First-principles data

According to LDA, AuGa2AlP4 (space group Pm) has a N(E) within ~0.2 eV of EF of 0.313 states/eV per atom.

At the MACE-MPA-0 (machine-learned potential) level, SnHfSi2O8 (space group Pmmm, No. 47) (remark: without LO-TO splitting) shows a top zone-centre optical mode of 822 1/cm.

According to PBEsol, TlSbO3 (space group R-3) (on the lattice of BiSbO3) has an effective mass of electrons of 0.74 m₀.

At the LDA level, RuFe3Pb4 (space group R3) shows a mass density of 12.88 g cm⁻³, a mean NN distance of 2.604 angstrom, a unit cell dimension a of 7.649 angstrom, a cell length c of 8.375 angstrom and an average distance from the Pb site to its 13 nearest neighbors of 3.023 angstrom.

According to PBEsol, FeCoB2 (space group P2_1/m, No. 11) has a mean atomic volume of 7.6 Å³ per atom.

At the PBEsol level, Zn3CdSnSiO8 (space group R3m, No. 160) shows a wavenumber of the lowest-lying optical phonon at the Brillouin zone centre (negative if imaginary) of 51.41 1/cm.

According to LDA, CoSi (space group P6_3/mmc, No. 194) (starting from the wurtzite structure) has a formation energy per atom of 0.10 eV atom⁻¹. When CoSi (P213) is measured, the formation enthalpy is -100.42 kJ/mol.

According to PET-OMat-S (machine-learned potential), ordered NiGe0.5Si0.5 (space group Pm, No. 6) has a mean atomic volume of 12.4 Å³ per atom.